First-principles data

- reaction WO2(g) + e⁻ → WO⁻(g) + O(g): ωB97M-V//ωB97X-D3(BJ) (remark: not checked against measurements; spin-contaminated) thermochemical onset at 0 K 5.57 eV
- HfO2:Ce (Pca2₁, Ce on 12.5% of cation sites), (111) film at -2% biaxial strain, one quasi-random Hf28Ce4O64 cell, single domain, axis 1 the long one and 3 along the polarization as counted from fluorite: r²SCAN (remark: not checked against measurements) piezoelectric modulus d33,f of a laterally clamped film along the surface normal -3.96 pm/V
- reaction cyclo[CCCHCHCH]* → CCHCHCHC* on Mo/Si-terminated tetragonal MoSi2(110): optB88-vdW//rev-vdW-DF2 (remark: not checked against measurements) reaction energy E_rxn, non-interacting separate adsorbates 0.40 eV
- amorphous In2O3, O atom (of those within 4 Å) whose 1s level changes most at an O vacancy (charge +2): LAK with a full core hole on r2SCAN geometries (remark: such values missed their lab check; a learned potential made the glass; some sites aren't minima in HSE06; some sites include a lasting rearrangement of the glass) O K-edge XAS centroid (528–548 eV, 1 eV broadening, calibrated to the measured ZnO peak, averaged over 16 sites) 538.12 eV, O K-edge XANES centroid energy (min. of 16 sites, range 528–548 eV, broadening 1 eV, calibrated to the expt. ZnO peak) 537.77 eV, highest of 16 site-resolved oxygen K-edge absorption centroids (taken from 528 to 548 eV, spectra broadened by 1 eV and calibrated to the experimental ZnO peak) 538.44 eV, 1σ spread of the O K-edge absorption centroid over 16 sites 0.18 eV, site-averaged O K-edge XANES centroid for O coordinated by 3 In (9 sites, range 528–548 eV, broadening 1 eV, aligned to the experimental ZnO peak) 538.18 eV, site-averaged O K-edge XANES centroid for O coordinated by 4 In (7 sites, range 528–548 eV, broadening 1 eV, aligned to the experimental ZnO peak) 538.04 eV
- clean (0001) surface of ruthenium, reaction [C4H9S]* + AlMe3 → Me* + [C4H9S]AlMe2* (AlMe3 = trimethylaluminium) at a full inhibitor layer of butanethiol (bound by BuSH → C4H9S* + ½ H2; 5.7 per nm²), less one molecule per cell,, 1.57 nm² cell, gas at 10 Pa: transition-state theory on rev-vdW-DF2//r2SCAN+rVV10 (remark: not checked against measurements; from a constrained structure, not a true saddle; the product can fall back, so it assumes a further step that takes 1 s; the separated products may be too high; the top may be a constrained point on the way into the layer; with estimated vibrations) log10 of net reaction events per site per second at 150 °C, disregarding competing reactions -4.9, log10 of net reaction events per site per second at 250 °C, disregarding competing reactions -6.7, log10 of net reaction events per site per second at 350 °C, disregarding competing reactions -7.9
- low-density a-InGaZnO4 model with ρ = 5.53 g·cm⁻³, Zn atom (bonded to 3 O; 3.21 Å from the defect) at interstitial H (charge +1; as a hydroxyl; nearest metals Zn at 2.4 Å, Ga at 2.6 Å, Ga at 2.6 Å, In at 3.1 Å and Zn at 3.2 Å): LAK on r2SCAN geometries (remark: such values missed their lab check; a learned potential made the glass; the sign means little, as η is near 1) ⁶⁷Zn C_Q 48.1 MHz
- (O2)_i in amorphous In–Ga–Zn–O (In:Ga:Zn = 3:1:2), at a site beside a void where it rests at charge 0 as a triplet O2 molecule, with O bonded to Zn at 2.48 Å, and O bonded to In at 2.46 Å, Fermi level at the conduction band minimum, against O2 gas: HSE (remark: a learned potential made the glass; not checked against measurements, and a related check on crystals missed; without dispersion; one site in one model) charged-state formation energy (q = 0) 1.89 eV, charged-state formation energy (q = -1) 1.08 eV, charged-state formation energy (q = -2) 0.51 eV
- adsorbate-free c(4×4)β GaAs(001), reaction H2O(g) → OH* + H* (dissociative adsorption) at the two atoms of one dimer (bare As and bare As), the dimer is the middle one of its block, 1.28 nm² cell: HSE06-D3(BJ)//r2SCAN+rVV10 (remark: r2SCAN+rVV10 missed its lab check on barriers) ΔE‡ (from the adsorbed state) 2.29 eV, relative energy of the transition state (zero = separated reactants) 2.01 eV, reverse activation barrier Ea(rev) 0.65 eV
- amorphous WO3 with 4.1 OH per nm² (a model of tungsten's native oxide), butanal adsorbed, 1.46 nm² cell, gas at 10 Pa: transition-state theory on r2SCAN+rVV10 (remark: not checked against measurements; one patch of a glass that a learned potential made) common logarithm of the fraction of sites occupied by the intact molecule at equilibrium at 250 °C, disregarding reactions -3.7
- wurtzite GaN with 33.3% Sc on the cation sublattice, (0001) film at -2% biaxial strain, one quasi-random Ga32Sc16N48 cell, lowest unconstrained path found for polarization reversal in 48 formula units: r2SCAN+rVV10 transition-state volume per cation 24.49 Å^3, c/a ratio at the transition state 1.673, theoretical band gap (at the transition state) 2.65 eV
- dried a-SiO2 slab with a free OH coverage of 1.4 nm⁻² and strained Si exposed at the surface, surface Si atom (bonded to 4 O, and to O of the adsorbate; 1.4 Å below the adsorbate-free surface's top heavy atom) beside intact adsorbed RuO4, coverage 0.69 per nm²: PBEsol ΔSCF on r2SCAN+rVV10 geometries (remark: its lab check passed, but had no case like this; one small patch, and a learned potential made the glass; the surface is metastable, as it has a lower form) Si 2p3/2 XPS peak position on a binding-energy scale zeroed at the adsorbate-free surface's vacuum level and calibrated with one measured line 109.13 eV, Si 2p3/2 binding energy shift relative to the substrate peak 0.56 eV
- interstitial hydrogen near the interface between amorphous HfO2 and the underlying amorphous InGa3Zn2O8, 0.9 Å into the amorphous InGa3Zn2O8 from interface 2, bonded to 1 O at charge +1, bonded to 1 Hf + 2 Zn at charge -1: HISS (remark: one site in one model; shallow levels aren't counted) most stable charge state over the full EF range of the a-InGa3Zn2O8 bandgap 1 e